Relaxed structures from a DFT study of these cases:
- an S vacancy with added H near the interface of amorphous Al2O3 on monolayer MoS2
- an S vacancy near the interface of amorphous Al2O3 on monolayer MoS2

They can include metastable forms and reference structures, such as a clean host or a free molecule. Learned potentials proposed many of the starting structures, and made any amorphous part.

A periodic cell (Al60H9Mo16O94S31, charge -1), relaxed in r2SCAN+rVV10:
210
Lattice="12.6898 0 0 0 10.9897 0 0 0 19.6064" pbc="T T T"
S 3.68 7.184 1.425
S 3.674 1.693 1.514
S 2.05 4.437 1.527
S 5.277 4.445 1.51
S 0.516 7.185 1.526
S 2.067 9.957 1.499
S 5.306 9.97 1.483
S 0.459 1.726 1.63
S 6.857 1.723 1.559
S 10.011 1.714 1.582
S 8.424 4.461 1.579
S 11.601 4.46 1.573
S 6.812 7.181 1.561
S 9.996 7.207 1.57
S 8.432 9.948 1.566
S 11.562 9.944 1.584
Mo 2.196 6.227 3.034
Mo 3.699 9.036 2.96
Mo 2.094 0.782 3.085
Mo 5.256 0.783 3.081
Mo 8.42 0.789 3.126
Mo 11.589 0.78 3.145
Mo 3.671 3.53 3.067
Mo 6.824 3.549 3.126
Mo 0.507 3.566 3.15
Mo 10.015 3.552 3.138
Mo 5.13 6.217 3.058
Mo 8.408 6.286 3.123
Mo 11.611 6.297 3.101
Mo 0.511 9.025 3.08
Mo 6.82 9.042 3.094
Mo 10.003 9.031 3.141
H 3.698 7.491 3.978
S 3.674 1.694 4.624
S 0.611 7.174 4.607
S 6.721 7.178 4.628
S 2.144 9.875 4.575
S 5.207 9.907 4.622
S 0.518 1.7 4.681
S 6.816 1.701 4.673
S 10.007 1.712 4.684
S 2.165 4.496 4.67
S 5.18 4.466 4.676
S 8.411 4.464 4.692
S 11.609 4.503 4.67
S 10.014 7.201 4.682
S 8.398 9.938 4.683
S 11.628 9.922 4.678
H 2.033 10.663 6.543
H 8.313 6.965 6.75
H 8.985 1.831 7.009
H 3.184 2.317 7.294
O 11.347 3.5 7.332
O 2.217 2.627 7.357
O 2.262 10.904 7.457
O 11.634 6.575 7.686
O 8.497 6.886 7.699
O 10.521 9.145 7.661
O 12.318 0.636 7.824
O 9.406 1.599 7.843
O 4.695 2.031 7.779
O 0.733 8.889 7.854
O 6.629 4.547 8.011
O 1.052 5.332 8.048
Al 11.187 2.003 8.129
O 3.84 4.784 8.098
Al 11.983 4.881 8.103
Al 1.309 1.307 8.218
Al 10.208 7.544 8.169
Al 11.977 9.866 8.203
Al 0.748 7.134 8.275
O 2.714 7.564 8.295
Al 5.232 3.598 8.389
Al 2.496 9.367 8.447
O 4.534 9.881 8.426
Al 2.185 4.054 8.457
Al 7.109 6.068 8.593
O 5.601 7.128 8.578
Al 5.138 0.599 8.679
Al 3.943 6.41 8.753
O 6.807 1.06 9.12
O 0.479 2.761 9.216
Al 8.525 1.388 9.39
Al 5.516 8.72 9.362
O 2.331 1.095 9.661
O 11.556 4.823 9.841
O 10.83 1.921 9.898
O 10.09 7.217 9.882
O 0.23 7.302 9.992
O 12.003 9.896 9.995
O 2.618 3.762 10.146
O 9.342 0.026 10.163
O 5.243 3.387 10.19
O 6.881 9.335 10.239
O 2.149 9.639 10.224
O 7.587 6.187 10.3
O 4.84 0.537 10.495
O 3.69 6.159 10.515
Al 1.61 2.39 10.641
O 8.002 2.563 10.626
Al 11.779 3.252 10.64
Al 11.518 6.394 10.734
Al 11.188 0.28 10.795
Al 6.184 1.918 10.85
Al 3.109 0.135 10.94
O 4.641 8.561 10.886
Al 0.562 8.842 10.89
Al 3.984 4.449 11.101
Al 8.22 10.088 11.091
Al 8.926 7.14 11.303
O 0.109 0.933 11.379
Al 3.409 7.554 11.629
Al 5.616 9.942 11.743
O 0.485 3.247 11.828
Al 6.827 5.604 11.772
O 9.163 8.825 11.844
O 7.043 0.169 11.993
Al 8.833 3.118 12.047
O 10.554 3.516 12.008
O 2.596 1.667 12.131
O 10.225 6.213 12.084
O 1.75 7.93 12.131
O 12.559 5.702 12.242
O 5.306 4.965 12.285
O 12.042 8.421 12.31
O 3.893 10.341 12.415
O 10.618 10.833 12.492
O 5.853 2.276 12.618
O 2.863 4.381 12.631
O 7.698 4.309 12.666
O 7.73 6.791 12.727
Al 0.731 1.546 12.898
Al 10.548 9.12 13.031
Al 0.993 4.433 13.086
Al 10.939 4.925 13.074
Al 0.45 7.17 13.127
O 8.808 1.803 13.192
O 6.199 9.016 13.181
O 4.002 7.131 13.31
Al 7.072 1.243 13.613
Al 3.196 2.704 13.611
Al 10.307 1.055 13.703
Al 6.072 3.814 13.686
O 1.398 0.035 13.767
Al 3.135 10.818 13.869
Al 3.38 5.593 14.008
O 11.987 1.555 14.076
O 1.467 2.856 14.13
Al 8.107 5.723 14.09
O 1.549 5.879 14.136
Al 4.907 8.39 14.166
O 12.173 4.345 14.299
O 9.632 4.787 14.296
O 4.323 3.884 14.484
O 9.451 8.647 14.461
O 3.732 1.289 14.651
O 12.083 7.149 14.66
O 6.869 2.614 14.814
O 6.553 5.251 14.79
Al 7.487 9.137 14.755
O 6.94 10.9 14.799
O 3.663 9.497 14.93
O 11.691 9.752 14.895
Al 0.258 10.934 15.09
O 9.762 0.436 15.209
Al 12.585 2.825 15.38
O 6.025 8.242 15.499
Al 0.049 5.638 15.66
O 8.462 6.564 15.703
O 3.643 5.881 15.797
Al 10.124 7.127 15.751
Al 9.903 4.341 16.025
Al 12.535 8.37 15.992
Al 10.029 9.801 16.021
O 1.156 9.604 16.135
O 0.5 1.283 16.248
O 10.798 2.815 16.224
Al 4.397 4.338 16.262
Al 4.076 1.429 16.405
O 11.001 5.668 16.389
O 8.244 9.62 16.424
O 0.669 4.11 16.475
Al 2.877 9.526 16.509
Al 7.062 0.015 16.646
Al 7.015 2.748 16.582
Al 7.088 5.504 16.579
O 0.958 6.99 16.618
Al 9.848 1.391 16.684
O 3.341 3.001 16.806
O 8.33 4.127 16.767
O 10.89 8.346 16.761
O 5.733 1.314 16.872
O 5.899 4.085 17.034
O 8.156 1.436 17.139
Al 2.638 6.62 17.104
O 2.997 0.2 17.193
Al 5.568 8.073 17.193
O 3.636 8.14 17.314
O 10.573 10.978 17.467
Al 1.963 3.813 17.619
Al 1.353 0.794 17.686
O 6.317 6.639 17.661
O 5.942 9.781 17.688
H 11.339 10.822 18.056
O 2.661 5.272 18.169
H 5.53 10.173 18.468
O 1.519 2.36 18.562
O 0.32 10.76 18.592
H 0.587 10.217 19.336
H 1.038 2.353 19.417

A periodic cell (Al60H9Mo16O94S31, net moment 1 μB), relaxed in r2SCAN+rVV10:
210
Lattice="12.6898 0 0 0 10.9897 0 0 0 19.6064" pbc="T T T"
S 3.66 7.138 1.43
S 3.662 1.658 1.543
S 2.053 4.374 1.518
S 5.245 4.42 1.527
S 11.588 4.396 1.541
S 6.825 7.135 1.512
S 0.457 7.155 1.466
S 9.977 7.157 1.54
S 2.107 9.888 1.525
S 5.235 9.907 1.508
S 8.414 9.909 1.541
S 0.465 1.661 1.62
S 6.82 1.671 1.555
S 9.995 1.661 1.56
S 8.405 4.405 1.555
S 11.555 9.903 1.555
Mo 2.065 6.24 2.976
Mo 5.217 6.293 3.046
Mo 3.716 8.915 3.037
Mo 2.088 0.73 3.1
Mo 5.236 0.732 3.104
Mo 8.401 0.745 3.109
Mo 11.577 0.731 3.124
Mo 0.488 3.509 3.129
Mo 3.655 3.51 3.089
Mo 6.814 3.506 3.114
Mo 10 3.502 3.11
Mo 8.396 6.239 3.105
Mo 11.591 6.246 3.07
Mo 0.488 8.965 3.056
Mo 6.814 8.976 3.076
Mo 9.99 8.984 3.11
H 3.703 7.176 3.99
S 3.659 1.665 4.646
S 11.589 4.448 4.644
S 2.102 4.492 4.632
S 5.205 4.479 4.635
S 0.544 7.144 4.603
S 6.77 7.169 4.647
S 2.115 9.806 4.577
S 5.227 9.845 4.644
S 0.496 1.651 4.675
S 6.809 1.662 4.67
S 9.993 1.664 4.663
S 8.407 4.412 4.674
S 10.006 7.152 4.65
S 8.394 9.893 4.659
S 11.608 9.874 4.654
H 1.949 10.646 6.563
H 8.316 7.001 6.762
H 9.038 2.05 7.082
H 3.204 2.341 7.298
O 2.232 2.648 7.341
O 11.355 3.532 7.326
O 2.271 10.917 7.435
O 10.534 9.165 7.64
O 11.639 6.602 7.678
O 8.505 6.909 7.708
O 12.335 0.657 7.818
O 4.705 2.052 7.767
O 0.743 8.913 7.842
O 9.441 1.666 7.867
O 6.632 4.57 7.999
O 1.06 5.356 8.044
O 3.842 4.8 8.098
Al 11.99 4.913 8.105
Al 1.329 1.325 8.209
Al 11.242 2.047 8.171
Al 10.217 7.571 8.176
Al 11.985 9.888 8.203
Al 0.762 7.16 8.279
O 2.723 7.585 8.289
Al 5.237 3.618 8.394
O 4.536 9.903 8.424
Al 2.184 4.068 8.461
Al 2.514 9.389 8.451
Al 7.113 6.087 8.601
O 5.606 7.147 8.577
Al 5.144 0.624 8.684
Al 3.946 6.427 8.758
O 6.813 1.088 9.116
O 0.484 2.776 9.191
Al 8.528 1.417 9.392
Al 5.521 8.741 9.365
O 2.35 1.115 9.649
O 11.562 4.858 9.842
O 10.871 1.946 9.936
O 10.096 7.247 9.886
O 0.239 7.33 9.99
O 12.008 9.915 9.99
O 2.611 3.773 10.149
O 9.355 0.057 10.156
O 5.244 3.403 10.189
O 6.887 9.36 10.235
O 2.159 9.661 10.221
O 7.593 6.205 10.305
O 4.848 0.557 10.497
O 3.689 6.176 10.516
Al 1.6 2.392 10.639
O 8.008 2.589 10.632
Al 11.767 3.308 10.669
Al 11.525 6.433 10.742
Al 11.215 0.302 10.804
Al 3.116 0.156 10.943
Al 6.19 1.938 10.857
O 4.649 8.578 10.888
Al 0.574 8.869 10.892
Al 3.981 4.464 11.103
Al 8.227 10.119 11.082
Al 8.927 7.166 11.307
O 0.161 0.919 11.383
Al 3.417 7.571 11.633
Al 5.624 9.963 11.746
O 0.48 3.256 11.828
Al 6.829 5.628 11.778
O 9.162 8.853 11.842
O 7.05 0.195 11.991
O 10.547 3.56 12.021
O 2.605 1.684 12.134
Al 8.832 3.143 12.057
O 10.233 6.254 12.093
O 1.758 7.954 12.133
O 12.565 5.723 12.241
O 5.309 4.983 12.283
O 12.047 8.438 12.303
O 3.901 10.36 12.419
O 10.635 10.854 12.494
O 5.861 2.298 12.623
O 2.865 4.4 12.633
O 7.701 4.335 12.678
O 7.732 6.817 12.732
Al 0.75 1.553 12.907
Al 10.548 9.135 13.019
Al 0.996 4.449 13.085
Al 10.94 4.966 13.086
Al 0.458 7.191 13.125
O 8.817 1.825 13.198
O 6.204 9.041 13.187
O 4.007 7.146 13.315
Al 7.078 1.266 13.617
Al 3.204 2.723 13.61
Al 10.316 1.073 13.706
Al 6.08 3.837 13.687
O 1.412 0.05 13.795
Al 3.149 10.839 13.875
Al 3.381 5.612 14.014
O 12 1.569 14.081
O 1.474 2.875 14.13
Al 8.105 5.755 14.1
O 1.552 5.898 14.14
Al 4.912 8.407 14.168
O 12.178 4.369 14.3
O 9.636 4.829 14.307
O 4.332 3.905 14.481
O 9.466 8.672 14.464
O 3.743 1.312 14.657
O 12.092 7.175 14.659
O 6.874 2.638 14.82
O 6.553 5.276 14.803
Al 7.492 9.159 14.757
O 6.951 10.924 14.802
O 3.658 9.508 14.934
O 11.714 9.774 14.911
Al 0.257 10.976 15.104
O 9.778 0.455 15.215
Al 12.594 2.855 15.381
O 6.031 8.258 15.501
Al 0.061 5.666 15.657
O 8.463 6.599 15.714
O 3.645 5.892 15.812
Al 10.13 7.152 15.757
Al 9.915 4.371 16.031
Al 12.541 8.4 15.987
Al 10.038 9.822 16.023
O 10.807 2.843 16.224
Al 4.425 4.356 16.249
O 1.145 9.658 16.223
O 0.508 1.319 16.26
Al 4.089 1.458 16.409
O 11.013 5.697 16.395
O 8.253 9.643 16.43
O 0.682 4.14 16.473
Al 2.885 9.547 16.515
Al 7.076 0.042 16.645
Al 7.029 2.777 16.587
Al 7.099 5.535 16.591
O 0.971 7.028 16.613
Al 9.858 1.421 16.682
O 3.36 3.034 16.815
O 8.343 4.157 16.777
O 10.9 8.371 16.77
O 5.744 1.339 16.884
O 5.913 4.112 17.049
O 8.168 1.463 17.144
Al 2.643 6.639 17.113
O 3.021 0.22 17.205
Al 5.579 8.099 17.194
O 3.645 8.163 17.328
O 10.587 0.024 17.478
Al 1.972 3.84 17.617
Al 1.365 0.797 17.682
O 6.332 6.672 17.683
O 5.955 9.811 17.69
H 11.347 10.886 18.074
O 2.627 5.309 18.204
H 5.431 10.257 18.364
O 1.528 2.375 18.554
O 0.366 10.85 18.728
H 0.54 9.94 18.973
H 1.047 2.372 19.403

A periodic cell (Al60H9Mo16O94S31, charge -1, net moment 2 μB), relaxed in r2SCAN+rVV10:
210
Lattice="12.6898 0 0 0 10.9897 0 0 0 19.6064" pbc="T T T"
S 3.675 7.156 1.417
S 3.666 1.666 1.536
S 2.064 4.401 1.528
S 5.252 4.401 1.507
S 0.47 7.179 1.487
S 6.852 7.172 1.515
S 2.076 9.919 1.513
S 5.273 9.926 1.499
S 0.465 1.688 1.624
S 6.836 1.68 1.552
S 10.004 1.684 1.569
S 8.418 4.425 1.557
S 11.598 4.426 1.552
S 9.993 7.181 1.552
S 8.424 9.926 1.551
S 11.553 9.926 1.569
Mo 2.094 6.274 2.996
Mo 5.23 6.255 3.012
Mo 3.683 8.963 2.996
Mo 2.089 0.748 3.097
Mo 5.245 0.746 3.092
Mo 8.411 0.762 3.115
Mo 11.581 0.756 3.135
Mo 0.498 3.536 3.133
Mo 3.664 3.511 3.084
Mo 6.822 3.514 3.107
Mo 10.009 3.524 3.117
Mo 8.408 6.258 3.104
Mo 11.604 6.271 3.085
Mo 0.484 8.99 3.071
Mo 6.829 8.997 3.086
Mo 9.995 9.007 3.123
H 3.665 7.161 3.937
S 3.668 1.669 4.637
S 2.123 4.508 4.635
S 5.211 4.477 4.636
S 11.601 4.471 4.65
S 0.561 7.17 4.621
S 6.761 7.167 4.638
S 2.117 9.83 4.585
S 5.21 9.857 4.627
S 0.507 1.675 4.677
S 6.812 1.675 4.668
S 9.998 1.69 4.67
S 8.408 4.431 4.67
S 10.008 7.171 4.661
S 8.398 9.914 4.671
S 11.609 9.901 4.667
H 2.01 10.671 6.544
H 8.308 6.992 6.752
H 8.984 1.85 7.008
H 3.183 2.334 7.29
O 11.346 3.516 7.332
O 2.216 2.644 7.352
O 2.258 10.918 7.451
O 11.633 6.59 7.687
O 8.497 6.904 7.7
O 10.521 9.16 7.661
O 12.316 0.651 7.823
O 9.406 1.616 7.841
O 4.696 2.049 7.778
O 0.732 8.904 7.854
O 6.631 4.563 8.013
O 1.053 5.348 8.049
Al 11.186 2.018 8.128
O 3.841 4.801 8.095
Al 11.983 4.896 8.103
Al 1.308 1.323 8.215
Al 10.208 7.559 8.17
Al 11.976 9.881 8.203
Al 0.748 7.15 8.275
O 2.714 7.581 8.295
Al 5.234 3.615 8.389
Al 2.495 9.384 8.446
O 4.532 9.899 8.425
Al 2.188 4.071 8.454
Al 7.11 6.085 8.594
O 5.602 7.145 8.576
Al 5.138 0.618 8.678
Al 3.944 6.427 8.751
O 6.808 1.077 9.119
O 0.479 2.775 9.215
Al 8.526 1.405 9.389
Al 5.515 8.738 9.36
O 2.332 1.111 9.657
O 11.557 4.838 9.842
O 10.829 1.937 9.897
O 10.091 7.231 9.883
O 0.23 7.317 9.992
O 12.002 9.911 9.995
O 2.62 3.778 10.143
O 9.342 0.042 10.162
O 5.243 3.403 10.19
O 6.88 9.352 10.237
O 2.148 9.656 10.223
O 7.587 6.204 10.301
O 4.84 0.554 10.494
O 3.691 6.175 10.513
Al 1.612 2.406 10.639
O 8.004 2.579 10.626
Al 11.78 3.267 10.639
Al 11.519 6.408 10.734
Al 11.187 0.295 10.794
Al 6.185 1.934 10.85
Al 3.11 0.151 10.938
O 4.641 8.577 10.883
Al 0.562 8.857 10.89
Al 3.985 4.464 11.1
Al 8.22 10.104 11.09
Al 8.927 7.155 11.304
O 0.108 0.95 11.377
Al 3.41 7.569 11.627
Al 5.616 9.958 11.741
O 0.487 3.263 11.826
Al 6.828 5.62 11.773
O 9.163 8.841 11.843
O 7.043 0.186 11.992
Al 8.834 3.133 12.047
O 10.555 3.53 12.009
O 2.597 1.683 12.128
O 10.226 6.228 12.085
O 1.751 7.945 12.13
O 12.56 5.717 12.242
O 5.307 4.981 12.285
O 12.043 8.436 12.31
O 3.893 10.356 12.413
O 10.618 10.849 12.492
O 5.854 2.292 12.618
O 2.865 4.396 12.629
O 7.7 4.325 12.666
O 7.732 6.807 12.728
Al 0.732 1.561 12.896
Al 10.548 9.136 13.03
Al 0.995 4.448 13.085
Al 10.941 4.94 13.075
Al 0.451 7.184 13.126
O 8.809 1.818 13.192
O 6.2 9.032 13.178
O 4.003 7.146 13.307
Al 7.073 1.258 13.613
Al 3.198 2.719 13.61
Al 10.309 1.07 13.704
Al 6.073 3.83 13.686
O 1.4 0.05 13.765
Al 3.136 10.833 13.867
Al 3.383 5.608 14.006
O 11.989 1.57 14.075
O 1.469 2.87 14.129
Al 8.109 5.738 14.089
O 1.551 5.894 14.135
Al 4.909 8.405 14.164
O 12.176 4.359 14.3
O 9.634 4.801 14.296
O 4.324 3.899 14.484
O 9.452 8.663 14.46
O 3.734 1.304 14.649
O 12.084 7.162 14.661
O 6.87 2.629 14.813
O 6.555 5.266 14.79
Al 7.489 9.153 14.754
O 6.943 10.915 14.798
O 3.666 9.512 14.927
O 11.693 9.767 14.894
Al 0.259 10.949 15.087
O 9.765 0.451 15.21
Al 12.587 2.839 15.381
O 6.027 8.256 15.497
Al 0.051 5.651 15.661
O 8.465 6.579 15.703
O 3.647 5.899 15.794
Al 10.127 7.14 15.752
Al 9.905 4.355 16.026
Al 12.537 8.385 15.991
Al 10.03 9.815 16.02
O 1.159 9.618 16.129
O 0.501 1.295 16.248
O 10.8 2.829 16.225
Al 4.396 4.354 16.264
Al 4.078 1.444 16.403
O 11.003 5.681 16.391
O 8.246 9.636 16.424
O 0.672 4.123 16.476
Al 2.879 9.541 16.506
Al 7.064 0.03 16.645
Al 7.016 2.763 16.582
Al 7.089 5.519 16.578
O 0.96 7.005 16.618
Al 9.85 1.406 16.685
O 3.342 3.014 16.805
O 8.331 4.141 16.767
O 10.892 8.361 16.76
O 5.735 1.329 16.872
O 5.9 4.1 17.032
O 8.158 1.451 17.139
Al 2.641 6.635 17.101
O 3 0.213 17.19
Al 5.57 8.088 17.19
O 3.639 8.155 17.312
O 10.577 0.002 17.467
Al 1.965 3.826 17.621
Al 1.356 0.805 17.685
O 6.32 6.656 17.66
O 5.945 9.797 17.687
H 11.338 10.832 18.059
O 2.668 5.285 18.163
H 5.52 10.191 18.459
O 1.52 2.371 18.561
O 0.335 10.76 18.591
H 0.609 10.224 19.339
H 1.054 2.364 19.423

A periodic cell (Al60H9Mo16O94S31, charge -3), relaxed in r2SCAN+rVV10:
210
Lattice="12.6898 0 0 0 10.9897 0 0 0 19.6064" pbc="T T T"
S 3.735 7.212 1.418
S 3.727 1.701 1.53
S 5.327 4.428 1.509
S 2.135 4.479 1.526
S 0.482 7.255 1.486
S 2.136 9.944 1.532
S 5.367 10.002 1.486
S 0.537 1.741 1.64
S 6.908 1.741 1.57
S 10.065 1.756 1.586
S 8.476 4.495 1.582
S 11.655 4.497 1.565
S 6.879 7.233 1.558
S 10.031 7.246 1.578
S 8.489 9.995 1.563
S 11.599 9.995 1.579
Mo 5.239 6.24 3.02
Mo 2.103 6.411 2.985
Mo 3.833 9.022 2.988
Mo 2.156 0.783 3.099
Mo 5.312 0.795 3.1
Mo 8.481 0.823 3.133
Mo 11.64 0.82 3.147
Mo 3.757 3.54 3.075
Mo 0.567 3.603 3.127
Mo 6.884 3.567 3.128
Mo 10.074 3.593 3.135
Mo 8.452 6.326 3.126
Mo 11.65 6.341 3.106
Mo 0.5 9.033 3.085
Mo 6.889 9.097 3.098
Mo 10.049 9.081 3.144
H 3.727 7.219 3.901
S 3.724 1.71 4.633
S 2.204 4.601 4.598
S 6.775 7.222 4.641
S 2.206 9.847 4.574
S 0.581 1.734 4.677
S 6.876 1.726 4.688
S 10.069 1.758 4.686
S 5.257 4.505 4.67
S 8.467 4.498 4.687
S 11.679 4.533 4.656
S 0.611 7.241 4.662
S 10.05 7.244 4.687
S 5.285 9.919 4.665
S 8.457 9.982 4.692
S 11.664 9.971 4.688
H 2.055 10.697 6.533
H 8.278 7.006 6.751
H 8.804 1.512 6.915
H 3.13 2.296 7.257
O 11.321 3.472 7.328
O 2.184 2.624 7.373
O 2.192 10.911 7.48
O 11.618 6.514 7.742
O 8.48 6.895 7.699
O 10.491 9.118 7.747
O 12.244 0.627 7.833
O 9.279 1.505 7.754
O 4.687 2.05 7.815
O 0.688 8.869 7.905
Al 11.03 1.947 7.998
O 6.659 4.547 8.047
O 3.881 4.82 8.052
O 1.046 5.315 8.068
Al 1.229 1.324 8.232
Al 11.982 4.804 8.152
Al 10.192 7.496 8.178
Al 11.946 9.862 8.229
Al 0.696 7.106 8.276
O 2.697 7.573 8.309
Al 5.254 3.612 8.382
Al 2.252 4.097 8.377
Al 2.437 9.368 8.441
O 4.526 9.909 8.421
Al 7.108 6.083 8.594
O 5.604 7.149 8.573
Al 5.151 0.613 8.675
Al 3.951 6.437 8.732
O 6.81 1.075 9.158
O 0.446 2.735 9.258
Al 5.495 8.742 9.344
Al 8.557 1.415 9.404
O 2.245 1.096 9.692
O 10.631 1.916 9.767
O 11.552 4.712 9.89
O 10.076 7.145 9.894
O 0.192 7.265 10.011
O 11.994 9.925 10.043
O 2.67 3.81 10.075
O 5.262 3.424 10.201
O 2.11 9.639 10.231
O 9.279 10.974 10.182
O 7.556 6.19 10.317
O 6.844 9.337 10.254
O 4.81 0.566 10.491
O 3.712 6.172 10.501
Al 1.668 2.498 10.613
Al 11.785 3.046 10.643
O 7.99 2.559 10.658
Al 11.501 6.294 10.729
Al 11.033 0.251 10.781
Al 3.085 0.142 10.921
Al 6.177 1.929 10.851
O 4.605 8.587 10.859
Al 0.525 8.806 10.894
Al 4.004 4.469 11.095
Al 8.173 10.058 11.128
Al 8.92 7.098 11.31
O 12.443 1.178 11.391
Al 3.391 7.567 11.602
Al 5.578 9.941 11.742
O 0.542 3.301 11.82
Al 6.812 5.591 11.791
O 9.143 8.787 11.844
O 7.007 0.159 12.017
O 10.563 3.427 12.043
O 2.537 1.67 12.107
Al 8.823 3.106 12.075
O 10.203 6.144 12.09
O 1.731 7.917 12.12
O 5.284 4.977 12.327
O 12.542 5.698 12.273
O 12.032 8.424 12.347
O 3.857 10.348 12.396
O 10.534 10.8 12.518
O 5.816 2.279 12.628
O 2.875 4.361 12.605
O 7.682 4.297 12.676
O 7.727 6.774 12.744
Al 0.664 1.609 12.86
Al 10.519 9.095 13.046
Al 1.007 4.449 13.1
Al 10.938 4.867 13.079
Al 0.447 7.163 13.141
O 8.768 1.789 13.215
O 6.171 9.008 13.177
O 3.999 7.143 13.257
Al 7.034 1.237 13.626
Al 3.175 2.705 13.626
O 1.329 0.04 13.679
Al 10.277 1.052 13.713
Al 6.019 3.808 13.736
Al 3.073 10.8 13.84
Al 3.441 5.579 13.972
O 11.957 1.557 14.096
O 1.445 2.856 14.136
Al 8.105 5.687 14.091
O 1.584 5.868 14.132
Al 4.888 8.37 14.17
O 12.174 4.342 14.327
O 9.621 4.736 14.302
O 4.264 3.892 14.537
O 9.434 8.617 14.476
O 3.698 1.258 14.618
O 12.119 7.145 14.686
O 6.828 2.597 14.826
O 6.546 5.242 14.782
Al 7.469 9.135 14.769
O 6.926 10.889 14.812
O 3.633 9.485 14.9
O 11.656 9.755 14.91
Al 0.233 10.936 15.053
O 9.744 0.445 15.231
Al 12.565 2.813 15.404
O 6.007 8.264 15.51
Al 0.026 5.626 15.687
O 3.74 6.01 15.699
O 8.445 6.528 15.712
Al 10.08 7.131 15.791
Al 9.863 4.335 16.047
Al 12.529 8.364 16.004
O 1.161 9.574 16.043
Al 10.028 9.809 16.034
O 0.498 1.258 16.24
O 10.775 2.816 16.256
Al 4.059 1.398 16.374
Al 4.232 4.417 16.447
O 10.971 5.667 16.391
O 8.243 9.612 16.428
O 0.641 4.101 16.519
Al 2.864 9.523 16.492
Al 6.952 2.731 16.597
Al 7.025 5.471 16.57
Al 9.821 1.392 16.714
O 0.966 6.957 16.657
Al 7.045 10.988 16.671
O 3.273 2.911 16.775
O 8.279 4.105 16.768
O 10.883 8.343 16.773
O 5.708 1.287 16.861
O 5.825 4.071 17.012
Al 2.683 6.641 17.005
O 2.979 0.177 17.163
O 8.124 1.429 17.151
Al 5.558 8.076 17.21
O 3.629 8.154 17.306
O 10.568 10.977 17.475
Al 1.942 3.728 17.63
O 6.274 6.619 17.639
Al 1.343 0.76 17.693
O 5.952 9.766 17.727
O 2.94 5.136 17.858
H 11.315 10.799 18.082
O 0.363 10.615 18.517
O 1.463 2.315 18.576
H 5.669 10.084 18.602
H 0.583 10.258 19.386
H 1.074 2.28 19.495
